Calculated properties

[r2SCAN+rVV10] Si(001)-(2×1)-Cl surface, reaction GeH4(g) + Cl* → GeH3* + HCl(g) (exchange with a surface group; the two bonds swap partners) at a surface Ge atom next to Ge, 2.36 nm² cell (remark: not checked against measurements): energy barrier measured from the adsorbed state = 1.50 eV, energy of the transition state above the separated reactants = 1.36 eV, backward barrier from the adsorbed products = 1.17 eV
[rev-vdW-DF2//r2SCAN+rVV10] Si(100)-(2×1) surface with every surface dimer terminated by one H per atom, etch step (*Si)2(*SiH)Si(OH) + H2O(g) + H2O(g) → (*Si)(*SiH)Si(OH)2 + *SiH + H2O(g) (H2O breaking the Si-Si back bond, with a second H2O as the proton's relay), 1.18 nm² cell (remark: r2SCAN+rVV10 missed its lab check on barriers): energy barrier from the adsorbed state = 1.63 eV, ΔETS (relative to the separated reactants) = 0.76 eV, backward barrier from the adsorbed product state = 1.40 eV